Simulation summary

When ZrO2 (polar orthorhombic, No. 29) doped with La and V on 3.12% and 3.12% of the cation sites respectively (fully relaxed, single Zr30LaVO64 SQS) is calculated with r2SCAN meta-GGA, the mean static permittivity (at fixed strain) is 29.2, the static permittivity along the long axis a (at fixed strain) is 22.9, the static permittivity along b (at fixed strain) is 32.5 and the static permittivity along the polar axis c (at fixed strain) is 32.1. We ran r2SCAN meta-GGA on polar orthorhombic (Pca21) HfO2 with Y on 6.25% of the cation sites and V on 6.25% of the cation sites (stress-free, one quasi-random Hf28Y2V2O64 cell) and found that its mean static permittivity (at fixed strain) is 28.8, its static permittivity along the long axis a (at fixed strain) is 24.1, its static permittivity along b (at fixed strain) is 30.1 and its static permittivity along the polar axis c (at fixed strain) is 32.2.